Simulation summary

Crystal; Symmetry; Case; Functional; Minimum optical phonon frequency ω_min at the Γ point (imaginary modes negative) [1/cm]
tetragonal AlBP2; P-4m2, tetragonal; under 8 GPa; DFT-PBEsol; 159.1